{"formula": "wurtzite germanium carbide", "sg": "P6₃mc", "case": "neutral Hᵢ defect, 48 atoms/cell", "xc": "DFT-PBE", "net μ_spin per cell [μB]": 1, "largest on-site spin moment [μB]": 0.065}
{"formula": "Cs₂MnTe₂", "sg": "C2/c", "case": "Ag_Mn defect, site fraction 1/6", "xc": "DFT-PBEsol", "net μ_spin per cell [μB]": 4, "largest on-site spin moment [μB]": 4.299}
{"formula": "BaYCu₂O₅", "sg": "P4/mmm", "case": "Co_Cu defect, site fraction 1/8", "xc": "DFT-PBE", "remark": "doubtful", "net μ_spin per cell [μB]": 0.483}
{"formula": "α-quartz germanium(IV) oxide", "case": "In_Ge defect, 16.7% In doping", "xc": "DFT-PBE", "net μ_spin per cell [μB]": 1, "largest on-site spin moment [μB]": 0.140}
{"formula": "Cs2AgYCl6", "sg": "I4/mmm", "case": "Se substituting for Cl, 1 in 18", "xc": "DFT-PBEsol", "net μ_spin per cell [μB]": 1, "largest on-site spin moment [μB]": 0.430}
{"formula": "InAlB4N6", "sg": "Cm", "case": "Zn substituting for B (site 2 of 4), 1 in 12", "xc": "DFT-PBEsol", "remark": "doubtful", "net μ_spin per cell [μB]": 0.335, "largest on-site spin moment [μB]": 0.070}
{"formula": "InGaAl₂O₆", "sg": "R3", "case": "neutral V_In defect, 40 atoms/cell", "xc": "WC", "net μ_spin per cell [μB]": 3, "largest on-site spin moment [μB]": 0.303}
{"formula": "SnSiO4", "sg": "Cmmm", "case": "neutral Si vacancy, under +1.5% of biaxial strain in the (010) plane ({110} on the underlying tetragonal axes), 24-atom cell", "xc": "DFT (LDA)", "net μ_spin per cell [μB]": 3.966, "largest on-site spin moment [μB]": 0.529}